First-principles data

Formula, Case, Theory, Remark, Calculated change in Eg with doping (host-like valence edge to host-like conduction edge) [eV]
"Si3Ge:S (P-4m2, [S] = 7.5×10²⁰ cm⁻³, 2.08% of Si sites)", "chemically ordered alloy, supercell of neutral dopants, mm2 dopant site with 2 Si and 2 Ge nearest neighbors, lattice constants from undoped r2SCAN, SOC not included", LAK on r2SCAN geometries, "not checked against measurements; another form is close in energy, and other methods may prefer it; its carriers are neither clearly free nor bound", 0.016
"MgZnO2 in space group Pmc2₁ with 3.12% Zr substitution on the Mg sublattice, 6.6×10²⁰ cm⁻³", "chemically ordered alloy, periodic neutral impurities, r2SCAN lattice of the undoped host, spin-orbit coupling neglected", LAK on r2SCAN geometries, the same calculation in HSE06 missed its lab check, -0.056
"Te-substituted BAs (F-43m, As-site dopant fraction 6.25%, dopant concentration 2.3×10²¹ cm⁻³)", "neutral dopants on a regular lattice, r2SCAN cell of the dopant-free crystal, SOC off", r²SCAN, the same calculation in HSE06 missed its lab check, -0.066
AlP (F-43m) with Sn replacing 3.12% of the Al atoms (7.6×10²⁰ cm⁻³), "neutral dopants on a regular lattice, r2SCAN cell of the dopant-free crystal, SOC off", TASK on r2SCAN geometries, the same calculation in HSE06 missed its lab check, -0.045
BAs (F-43m) with S on 3.12% of the As sites (1.1×10²¹ cm⁻³), "periodic array of neutral dopants, at the undoped r2SCAN lattice, no spin-orbit coupling", HSE06 on r2SCAN geometries, this method missed its lab check, -0.030
MgZnO2 (Pmc21) with Al on 6.25% of the Mg sites (1.3×10²¹ cm⁻³), "ordered alloy, periodic array of neutral dopants, at the undoped r2SCAN lattice, no spin-orbit coupling", r²SCAN, the same calculation in HSE06 missed its lab check, -0.054
"F-substituted 2H-WSe2 (P63/mmc, 2.08% of Se replaced, N_F = 6.7×10²⁰ cm⁻³)", "layered bulk, q = 0 dopants in a periodic supercell, cell fixed at the host r2SCAN+rVV10 lattice, dopant site m, spin-orbit coupling not included", r2SCAN on r2SCAN+rVV10 geometries, "not checked against measurements; another form is close in energy, and other methods may prefer it; other states lie between the host-like edges", 0.013
"Zn-doped 3C-SiC (F-43m, 7.6×10²⁰ cm⁻³, 1.56% of C sites substituted)", "neutral dopants on a regular lattice, r2SCAN cell of the dopant-free crystal, SOC off", r²SCAN, not checked against measurements, 0.141
"Si-substituted 2H-MoTe2 (P63/mmc, 2.08% of Te replaced, N_Si = 5.4×10²⁰ cm⁻³)", "layered bulk, neutral dopants in a periodic supercell, undoped r2SCAN+rVV10 lattice parameters, without SOC", LAK on r2SCAN+rVV10 geometries, not checked against measurements, 0.021
GaAs (F-43m) with Hf on 6.25% of the Ga sites (1.4×10²¹ cm⁻³), "periodic array of neutral dopants, at the undoped r2SCAN lattice, no spin-orbit coupling", r²SCAN, not checked against measurements, 0.345
P6₃mc phase of GaN with 1.39% of its nitrogen atoms replaced by phosphorus (6.1×10²⁰ cm⁻³), "neutral dopants on a regular lattice, r2SCAN cell of the dopant-free crystal, SOC off", LAK on r2SCAN geometries, the same calculation in HSE06 missed its lab check; other states lie between the host-like edges, -0.002
2H-MoTe2 (P63/mmc) with Ge on 2.08% of the Te sites (5.4×10²⁰ cm⁻³), "bulk layered crystal, periodic array of neutral dopants, at the undoped r2SCAN+rVV10 lattice, no spin-orbit coupling", LAK on r2SCAN+rVV10 geometries, not checked against measurements, 0.025
4H-SiC (P63mc) with S on 6.25% of the Si sites (3.0×10²¹ cm⁻³), "periodic array of neutral dopants, site beside 4 C (quasi-cubic), at the undoped r2SCAN lattice, site symmetry m, no spin-orbit coupling", TASK on r2SCAN geometries, not checked against measurements; other states lie between the host-like edges, -0.089